Computed values

Interstitial C in diamond cubic Si in Fd-3m (charge 0, C2v symmetry, local vibrational mode: the highest of 2) was studied in r2SCAN, where its ¹²C→¹³C isotope shift of the harmonic frequency for the defect's C atom equals -30.8 cm^-1.